## Co2Ni3Cu (space group P4/mmm), (100) surface, ending in half a plane of Co2Cu over 3 Ni
DFT-r2SCAN results
sphere-integrated magnetisation of the outermost cobalt atoms: 2.09 Bohr magnetons
sphere-integrated magnetisation of the outermost nickel atoms: 0.77 Bohr magnetons

## LiEuSb (space group Pnma), (100) surface, ending in half a plane of Eu over Li, Sb, Sb, Li, 2 Eu and Li
r2SCAN+rVV10 results
sphere-integrated magnetisation of the outermost europium atoms: 6.94 Bohr magnetons